r2SCAN + SOC gives CB electrons in Mg$_2$HgS$_3$ in Fdd2, orthorhombic a highest power factor over relaxation time (300 K) of 2.1 ×10¹⁰ W/(m K² s), a highest power factor over relaxation time (600 K) of 5.6 ×10¹⁰ W/(m K² s) and a highest power factor over relaxation time (900 K) of 9.8 ×10¹⁰ W/(m K² s). HSE06 + SOC predicts that holes in the valence band of As$_2$Se$_2$S in C2/m, monoclinic has a highest power factor over relaxation time (300 K) of 11 ×10¹⁰ W/(m K² s), a highest power factor over relaxation time (600 K) of 26 ×10¹⁰ W/(m K² s) and a highest power factor over relaxation time (900 K) of 38 ×10¹⁰ W/(m K² s). HSE06 + SOC predicts that holes in the valence band of Cd$_3$BeTe$_4$ in P$\bar{4}$3m, cubic has a highest power factor over relaxation time (300 K) of 6.9 ×10¹⁰ W/(m K² s), a highest power factor over relaxation time (600 K) of 19 ×10¹⁰ W/(m K² s) and a highest power factor over relaxation time (900 K) of 35 ×10¹⁰ W/(m K² s). HSE06 + SOC gives holes in the valence band of aluminum vanadate in P6$_3$mc, hexagonal a highest power factor over relaxation time (300 K) of 35 ×10¹⁰ W/(m K² s), a highest power factor over relaxation time (600 K) of 57 ×10¹⁰ W/(m K² s) and a highest power factor over relaxation time (900 K) of 68 ×10¹⁰ W/(m K² s).